First-principles data

Q: What does Stillinger-Weber (force field) give for Zn$_{2}$CdSe$_{3}$ [Cmc2$_{1}$]?
A: The formation energy referenced to the P63mc phases of CdSe and ZnSe is 7.058 meV atom⁻¹.